InAlO3 [P63/mmc] by r²SCAN → shear modulus 99 GPa, Young's modulus 256 GPa
Er2Ti2O5S2 [I4/mmm, No. 139] by r²SCAN → shear modulus 69 GPa, Young's modulus 180 GPa
Ti4Al2ON [P-3m1, No. 164] by r²SCAN → shear modulus 116 GPa, Young's modulus 283 GPa
SrMgAg2 [Pnma, No. 62] by r²SCAN → shear modulus 15 GPa, Young's modulus 39 GPa
AcSb [Fm-3m, No. 225] by r2SCAN+rVV10 → shear modulus 33 GPa, Young's modulus 82 GPa
CuVO(SeO3)2 [P21/c, No. 14] by r2SCAN+U → shear modulus 21 GPa, Young's modulus 52 GPa
ordered Bi2Te2.5S0.5 [R-3m, No. 166] by r2SCAN+rVV10 → shear modulus 19 GPa, Young's modulus 46 GPa
Y3Rh6Ga5 [Pmmn, No. 59] by r²SCAN → shear modulus 52 GPa, Young's modulus 137 GPa
Cu3AlSe4 [I-42m, No. 121] by r²SCAN → shear modulus 18 GPa, Young's modulus 51 GPa
YCrO3 [Pnma] by r2SCAN+U → shear modulus 106 GPa, Young's modulus 272 GPa
Mn3Co4Ge [R-3m] by r²SCAN → shear modulus 116 GPa, Young's modulus 294 GPa
FeCrWO6 [P42nm] by r2SCAN+U → shear modulus 107 GPa, Young's modulus 277 GPa
SrLaTe2 [R-3m, No. 166] by r2SCAN+rVV10 → shear modulus 26 GPa, Young's modulus 66 GPa
NiTi2(PO4)3 [R-3c] by r2SCAN+U → shear modulus 64 GPa, Young's modulus 167 GPa
MgTi3N4 [Cmmm, No. 65] by r²SCAN → shear modulus 200 GPa, Young's modulus 478 GPa
Mg2HgN2 [I4/mmm, No. 139] by r²SCAN → shear modulus 58 GPa, Young's modulus 148 GPa
SrCu3Se3 [R-3, No. 148] by r2SCAN+rVV10 → shear modulus 21 GPa, Young's modulus 56 GPa
CuCd2GaS4 [Cm, No. 8] by r²SCAN → shear modulus 23 GPa, Young's modulus 61 GPa
chalcopyrite MgSiAs2 by r²SCAN → shear modulus 32 GPa, Young's modulus 83 GPa
YIr2P [I41/amd, No. 141] by PBEsol → shear modulus 79 GPa, Young's modulus 209 GPa
Cu4MnSe4 [I-42m, No. 121] by r²SCAN → shear modulus 26 GPa, Young's modulus 69 GPa
Cu2CdGeTe3S [Cm, No. 8] by r²SCAN → shear modulus 24 GPa, Young's modulus 63 GPa
Ta5Sb4 [I4/m] by r2SCAN+rVV10 → shear modulus 64 GPa, Young's modulus 162 GPa
KSi2N3 [Cmc21, No. 36] by r²SCAN → shear modulus 134 GPa, Young's modulus 328 GPa
AlZr4N3 [P63/mmc, No. 194] by r²SCAN → shear modulus 123 GPa, Young's modulus 303 GPa
Ag8Au3 [C2/m, No. 12] by r²SCAN → shear modulus 30 GPa, Young's modulus 84 GPa
Th7Ni3 [P63mc] by r²SCAN → shear modulus 28 GPa, Young's modulus 76 GPa
spinel CoFe2O4 [Fd-3m, No. 227] by r2SCAN+U → shear modulus 71 GPa, Young's modulus 190 GPa
Hf3AlB8 [P6/mmm, No. 191] by r²SCAN → shear modulus 166.3 GPa, Young's modulus 403 GPa
YSc2O4 [Pm, No. 6] by r²SCAN → shear modulus 95 GPa, Young's modulus 240 GPa
Ta12MoO33 [C2] by r2SCAN+rVV10 → shear modulus 79 GPa, Young's modulus 209 GPa
CsLaZnTe3 [Cmcm] by r²SCAN → shear modulus 8 GPa, Young's modulus 20 GPa